First-principles data

[r2SCAN] BaAu2O4 (#65): formation energy = -1.13 eV per atom